Simulation summary

compound, case, theory, remark, "lg(r_net / s⁻¹) per site, competing pathways excluded, T = 150 °C", "lg(r_net / s⁻¹) per site, competing pathways excluded, T = 250 °C", "lg(r_net / s⁻¹) per site, competing pathways excluded, T = 350 °C"
amorphous SiO2 with 4.1 OH per nm², "reaction O-H* + Hf(OiPr)4 → O-Hf(OiPr)3* + iPrOH (Hf(OiPr)4 = tetraisopropoxohafnium) at a full inhibitor layer of (dimethylamino)trimethylsilane (bound by SiMe3(NMe2) + H* → SiC3H9* + C2H7N; 2.8 per nm²), 1.45 nm² cell, gas at 10 Pa", transition-state theory on HSE06-D3(BJ)//r2SCAN+rVV10, not checked against measurements; one patch of a glass that a learned potential made; the slab has a lower form; with estimated vibrations, -12.9, -11.7, -10.9